Calculated properties

When Cu4Br3Cl (P-43m) is calculated with GFN1-xTB (tight binding), the volume is 24 A^3/atom. We ran PBEsol on BeWO4 (F-43m) (remark: doubtful) and found that its hole conductivity effective mass (directional harmonic mean) is 2.251 m_0.